Calculated properties

Calculations on the reaction Mg(C5H5)2(g) + H* → MgC5H5* + C5H6(g) (exchange with a surface group; the molecule's C atom bonds to the surface group's H atom, and the rest of the molecule stays on the surface) at a surface P atom on H-covered InP(001)-2×2 (one H on each dimer, 1.39 nm² cell) with transition-state theory on HSE06-D3(BJ)//r2SCAN+rVV10 (remark: not checked against measurements; the products lie above the transition state) yield a lg(k/s⁻¹), adsorbed state → TS, at 400 °C of 7.7, a lg(k/s⁻¹), adsorbed state → TS, at 550 °C of 8.6 and a lg(k/s⁻¹), adsorbed state → TS, at 700 °C of 9.2.

Calculations on dangling bond on a silicon atom with two Si and one O nearest neighbors, in the vicinity of the SiO₂/Si(001) interface (1.2 Å into the Si from interface 1, total charge 0, reaction: Si• + HF → Si-F + H) with HISS (remark: one path at one site in one model; the released atom ends up bonded, not free; not checked against measurements) yield an energy of the initial state with respect to the neutral dangling bond plus free HF of -0.22 eV, an energy of the transition state with respect to the neutral dangling bond plus free HF of 0.84 eV, a relative energy of the final state (zero: separated neutral dangling bond and HF gas molecule) of -1.23 eV and a reaction energy at infinite separation of reactants and products of -0.36 eV.

With PBEsol ΔSCF on r2SCAN+rVV10 geometries, we obtain for a C atom (bonded to 2 H, C and Al; C-C 1.54 Å, C-Al 2.00 Å; one of 2 alike) of intact adsorbed Al(iBu)3 on SiO₂(101) (α-cristobalite, single SiOH: 4.9 nm⁻²) (at a coverage of 0.61/nm²) (remark: not checked against measurements) a core-level C 1s binding-energy shift (relative to C bonded to 2 H, C and Al in gaseous Al(iBu)3) of -0.65 eV.

With optB88-vdW//rev-vdW-DF2, we obtain for Mo(PhEt)2 adsorbed on Mo(110) (PhEt: ethylbenzene) (remark: the same calculation in rev-vdW-DF2 missed its lab check) an adsorption energy, with more negative values meaning stronger binding of -2.11 eV and a formation energy relative to Mo(s), CH₄(g) and H₂(g) of 14.16 eV.

Calculations on a 5-layer stack of BN in Ab Bc Ca Ab Bc stacking (stacking listed bottom to top, anions in uppercase) with HSE06 on r2SCAN+rVV10 geometries (remark: not checked against measurements) yield a mean on-site electrostatic potential of layer 2 with respect to that of layer 1 (layers labeled from the bottom) of 133.6 mV, a mean on-site electrostatic potential of layer 3 with respect to that of layer 2 (layers labeled from the bottom) of 119.0 mV, a mean on-site electrostatic potential of layer 4 with respect to that of layer 3 (layers labeled from the bottom) of 116.6 mV and a mean on-site electrostatic potential of layer 5 with respect to that of layer 4 (layers labeled from the bottom) of 92.0 mV.

With r2SCAN+rVV10, we obtain for a C atom (in C2H5Al; bonded to 2 H, C and Al) of reacted AlEt3 (split into C2H5Al (on O) and 2 × C2H5 (on Al)) on bare α-Al2O3(0001) (coverage 0.73 per nm²) (remark: other products may be lower) a shortest C–H bond length of 1.09 Å, a d_max(C–H) of 1.10 Å, a C–C bond length of 1.54 Å, a d(C–Al) of 1.94 Å and a height h above the top non-H atom of the adsorbate-free slab of 2.8 Å.

With scalar-relativistic Hartree-Fock, we obtain for an isolated neutral Kr–Ta atom pair (lowest-energy state found, separate α and β spatial orbitals) (remark: unlike r2SCAN's) a net number of unpaired spins at a separation of 0.4 Å of 3, a net number of unpaired spins at a separation of 0.5 Å of 3, a net number of unpaired spins at a separation of 0.6 Å of 3, a net number of unpaired spins at a separation of 0.7 Å of 3, a net number of unpaired spins at a separation of 0.8 Å of 3 and a net number of unpaired spins at a separation of 0.9 Å of 3.

Calculations on an O atom (bonded to 1 In and 3 Zn; 3.41 Å from the defect) at an O vacancy (charge 0; the missing O was bonded to 1 In, 1 Ga and 2 Zn; nearest metals In at 1.5 Å, Zn at 2.2 Å, Zn at 2.3 Å, Ga at 2.7 Å and Zn at 3.5 Å) in amorphous mixed oxide of indium, gallium and zinc in the atomic proportions 1:1:2 with r2SCAN (remark: not checked against measurements; a learned potential made the glass; with the core hole its sign may differ) yield an initial-state O 1s core-level binding energy shift relative to the O average in the defect-free film of 0.04 eV and a change in the atom's initial-state O 1s binding energy on introducing the defect of -0.12 eV.

With HSE06+D3(BJ)//r2SCAN+rVV10, we obtain for a 2-atom Ir cluster on the bare AlN(101̄0) surface (adsorption only, no surface reaction) (remark: the same calculation in r2SCAN+rVV10 missed its lab check) an energy of the heaped or upright form less the flat-lying form of 1.70 eV.

With RPBE//rev-vdW-DF2, we obtain for the decomposition of adsorbed Al(CH₃CH(CH₂)CH₃)2(Me-amd) to adsorbed Al(CH₃CH(CH₂)CH₃)2 and adsorbed Me-amd on the Al/Co-terminated (110) surface of CoAl (Me-amd: N,N'-dimethylacetamidinate) (remark: this method puts whole depositions too far uphill; the program warned about an electronic state) a reaction energy for separately adsorbed reactants and products of -0.60 eV.

With rev-vdW-DF2, we obtain for Si_ad on Ir(211) (remark: this method missed its lab check) a formation energy w.r.t. SiH₄(g) + H₂(g) of -2.46 eV.

Calculations on an O atom (neighbours Zn at 2.00 Å (which has 3 O), In at 2.11 Å (5 O), Zn at 2.17 Å (5 O), In at 2.31 Å (6 O); 2.94 Å from the defect) at an O vacancy (charge +1; the missing O was bonded to 4 Zn; nearest metals Zn at 1.8 Å, Zn at 1.8 Å, Zn at 1.9 Å, Zn at 2.1 Å and Ga at 3.4 Å) in amorphous mixed oxide of indium, gallium and zinc in the atomic proportions 5:1:6 with r2SCAN (remark: not checked against measurements; a learned potential made the glass; it may ionize in a larger cell; this form is never the stable one in HSE06) yield a ¹⁷O Fermi contact term of -39.5 MHz, a ¹⁷O HFC tensor principal value of least magnitude of -32.3 MHz, an intermediate-magnitude principal value of the ¹⁷O hyperfine tensor of -32.6 MHz and a ¹⁷O hyperfine coupling A_zz (largest-magnitude principal value) of -53.5 MHz.

With harmonic transition-state theory on optB88-vdW//rev-vdW-DF2, we obtain for the reaction Mo((CH3)3CN)2(N(CH3)2)2* → Mo((CH3)3CN)(N(CH3)2)2* + (CH3)3CN* on Si-terminated Mo3Si(110) (remark: the same calculation in rev-vdW-DF2 missed its lab check on barriers; the barrier may be far too high, as the path may not begin at the reactant's lowest pose) a log10 of the forward rate constant in s⁻¹ at 200 °C of -0.6, a log10 of the forward rate constant in s⁻¹ at 300 °C of 1.7, a log10 of the forward rate constant in s⁻¹ at 400 °C of 3.3, a log10 of the reverse reaction rate per site in s⁻¹ at unit coverages and 300 °C of -5.6 and a log10 of the reactive sticking coefficient at 300 °C of 0.0.

Calculations on the reaction [C5H7O2]* + HfCl4 → Cl* + [C5H7O2]HfCl3* at a full inhibitor layer of acetylacetone (enol) (bound by Hacac + OH* → C5H7O2* + H2O; 3.1 per nm²) on amorphous Ta2O5 with 4.7 OH per nm² (1.27 nm² cell, gas at 10 Pa) with transition-state theory on optB88-vdW//r2SCAN+rVV10 (remark: not checked against measurements; from a constrained structure, not a true saddle; one patch of a glass that a learned potential made; the slab has a lower form; the top may be a constrained point on the way into the layer; with estimated vibrations) yield a log10 of the first-order rate constant for reaction of the adsorbed species, in s⁻¹, at 250 °C of 0.8.

With r2SCAN+rVV10, we obtain for bis(cyclopentadienyl)dihydridomolybdenum adsorbed on β-Si₃N₄(0001) with 6.0 × 10¹⁴ cm⁻² OH and 6.0 × 10¹⁴ cm⁻² NH (lateral cell area: 1.50 nm²) (remark: the slab has a lower form) a shortest Mo–H distance between the molecule and the surface (Mo in the molecule, H in the surface) of 2.65 Å and a net Bader charge on the adsorbed molecule of 0.09 e.

With PBEsol + defect scattering theory, we obtain for HfSi in Pnma (remark: not checked against measurements; this defect holds the excess only below a site fraction of about 1e-12 at 400 °C; only the initial slope, as a whole at.% may add far less; spin-orbit coupling would change it) an off-stoichiometry residual resistivity coefficient per at.% Si excess, for Si-rich material with V_Hf vacancies at low defect concentration of 170 micro-ohm cm.

With LAK on r2SCAN geometries, we obtain for a Ga atom (bonded to 4 O; 3.79 Å from the defect) at interstitial H (charge -1; as a hydroxyl; nearest metals Ga at 2.6 Å, In at 2.9 Å, In at 3.0 Å, Ga at 3.8 Å and Zn at 3.8 Å) in low-density amorphous InGaZnO₄ (4.75 g/cm³) (remark: such values missed their lab check; a learned potential made the glass; metals trap two of the electrons, and in HSE06 such forms are almost never as stable as charge +1) a ⁷¹Ga QCC (C_Q) of 20.6 MHz.

With ωB97M-V//ωB97X-D3(BJ), we obtain for the gas-phase dissociative ionization e⁻ + Co(C2Me2)(CO)(NO) → Co(CO)(NO)⁺ + MeC≡CMe + 2 e⁻ (C2Me2: 2-butyne) (remark: not checked against measurements; spin-contaminated) a 0 K thermochemical limit for the reaction of 8.73 eV.

With ωB97M-V//ωB97X-D3(BJ), we obtain for the dissociative attachment of a free electron to SiHBr₂I (gas phase, products SiHBrI⁻ and Br) (remark: not checked against measurements) a 0 K thermochemical limit for the reaction of 1.03 eV.

With RPBE on rescaled PBEsol geometries, we obtain for the step edge parallel to [011] between (100) terraces of Rh (elemental rhodium) in Fm3̄m (obtained from the unreconstructed stepped (3 1̄ 1) surface with single-layer steps and 4.0 Å terraces) (remark: such dipoles came out smaller than the few measured ones) a step dipole per period along the edge (positive values lower the work function) of 0.089 D.

With r2SCAN+rVV10, we obtain for Hf(NEtMe)4 adsorbed on hydroxylated bixbyite Y2O3(111), with 3.1 bridging OH per nm² (coverage 0.52 × 10¹⁴ cm⁻², molecular state) (remark: at best metastable, as a reacted form is lower in r2SCAN+rVV10; a bond of the surface opens) a surface distortion energy of 0.94 eV, an adsorbate contribution to the deformation energy of 1.81 eV, a ΔE_int of the deformed adsorbate and slab of -4.97 eV and a nonlocal dispersion contribution to the adsorption energy of -1.12 eV.

With PBEsol on r2SCAN geometries, we obtain for slip by 1/2[1-10] on (111) in CoSi2 in Fm-3m (between atomic planes 1.52 Å apart, under 3% tensile strain along the plane's normal, counting the work against that constant stress) (remark: not checked against measurements) an unstable stacking fault energy γ_usf with relaxation only normal to the slip plane of 1700 mJ/m².

Calculations on pseudomorphic Ni on Ir(100) with rev-vdW-DF2 (remark: the same calculation in r2SCAN+rVV10 missed its lab check on wetting) yield a formation energy per atom of monolayer 1 relative to the unstrained bulk metal (negative = wetting) of -0.33 eV, a formation energy per atom of monolayer 2 relative to the unstrained bulk metal of 0.20 eV, a formation energy per atom of monolayer 3 relative to the unstrained bulk metal of 0.06 eV, a change in surface energy on adding the first monolayer, relative to the bulk metal of -0.72 J m-2 and an E_buried − E_overlayer per film atom, for the first monolayer under the top substrate layer of 0.50 eV.

With ωB97M-V//ωB97X-D3(BJ), we obtain for the gas-phase dissociation YCl2(OMe)⁻ → YCl(OMe)⁻ + Cl (remark: not checked against measurements) a 0 K dissociation energy of 5.23 eV.